r2SCAN meta-GGA run on GeSi2N4 (Fd-3m) finished: D_calc = 5.01 g/cc, decomposition energy ΔEd (compound minus competing phases) = 95 meV/atom, E_coh per atom = 5.44 eV per atom